DFT results

Ti-doped polar orthorhombic HfO₂ (Pca2₁) with Ti on 12.5% of cation sites, epitaxially strained to the (111) plane of the polar phase at -2% biaxial strain, in its own lowest-energy orientation, single Hf₂₈Ti₄O₆₄ SQS by r2SCAN+rVV10 -> Bader charge of Ti (average) 2.36 e, Bader charge of Hf (average) 2.72 e, Bader charge of O (average) -1.34 e